Simulation summary

BEEF-vdW predicts that ordered CdS0.5Te0.5 (R3m) (ordered R3m structure with 12% unlike-atom pairs) has a total energy with respect to the R3m configuration with 25% unlike-atom pairs of -1.667 meV/atom. WC predicts that Fe3Al2Sn (P-3m1) has a magnetic moment per atom of 0.15 μ_B/atom. HSEsol predicts that Si2HCl5 (P21/c) (at p = 1.5 GPa) has a computed minimum direct energy gap of 5.818 eV and a mh* (harmonic average over directions) of 2.267 m_0. HSE gives Pb5SnSe6 (C2/m) an average nearest-neighbor distance at the 6-coordinate Se site of 3.073 Å. MS0 gives MgAg2SiS2Se2 (C2) (remark: doubtful) a mh* (harmonic average over directions) of 1.021 m_0. DFT-LDA predicts that HfMoSi2C4 (P3m1) (remark: doubtful: it includes the strain energy of another functional's geometry) has an E_f of 0.19 eV per atom. MACE-MPA-0 (machine-learned potential) gives NbCu7 (Fm-3m) (remark: without LO-TO splitting) a highest phonon wavenumber at q = 0 (without LO–TO splitting) of 244 cm⁻¹. r²SCAN gives LiAgVF6 (P312) an E_f of -2.71 eV per atom. MS0 gives NiWSe4 (P2/c) a density of states within about 0.4 eV of the Fermi energy of 0.605 states/eV per atom. HSE gives MgNi2Si2 (Cmcm) a density of states within about 0.4 eV of the Fermi energy of 0.223 states/eV per atom. vdW-DF2 predicts that ScRuSn5 (P4/mmm) has an atomic volume of 26.8 Å³/atom. MACE-MPA-0 (machine-learned potential) predicts that WCo5 (Cmmm) has an atomic volume of 11.4 Å³/atom. GGA-PBEsol predicts that Cs2MoBr5I (I4mm) (-0.75% (001) biaxial strain) has an atomic volume of 34.3 Å³/atom. HSE06+D3(BJ) gives C18H10Cl2 (P-1) (at p = 4 GPa) a wavenumber of the lowest-lying optical phonon at the Brillouin zone centre (negative if imaginary) of 32.57 cm⁻¹. PET-OMat-S (machine-learned potential) predicts that Cd10SSeTe8 (C2/m) has an E_f of -0.31 eV per atom. PET-OMat-S (machine-learned potential) gives PbZn2STe2 (Imm2) an E_f of -0.41 eV per atom.